{"formula": "SiO₂(101) (α-cristobalite, 4.9 single silanols/nm²)", "case": "band of the bend of NH bonded to C and Hf (mixed with the rock of CH3 bonded to N; the higher in wavenumber of 2 such; one mode per cell) at the reacting site after the step O-HfCl3* + MeNH2 → O-HfCl2(NHMe)* + HCl (earlier: HfCl4 binds at O-H and loses Cl as HCl), simulation cell of 1.6 nm²", "xc": "rev-vdW-DF2", "remark": "such values missed their lab check in r2SCAN+rVV10; the product may have lower forms", "harmonic frequency [1/cm]": 1313}
{"formula": "beta-Si₃N₄", "sg": "P6₃/m", "case": "complex formed by antisite silicon on the nitrogen sublattice and a magnesium dopant on a silicon site (Si_N–Mg_Si), charge -1, C1 symmetry, local vibrational mode: the 5th highest of 6, mostly of atoms other than the defect's Mg, in a phonon gap", "xc": "DFT (r2SCAN)", "remark": "its lab check passed, but had no case like this; the structure may be metastable in r2SCAN", "harmonic vibrational frequency [1/cm]": 822}